Within DFT-HSE06, InNi5Te (space group #123) is found to have a formation energy per atom of -0.10 eV/atom.
PtPdSi (space group P4/nmm) was studied in vdW-DF-cx (remark: doubtful: it includes the strain energy of another functional's geometry), where its formation energy per atom equals -0.60 eV/atom.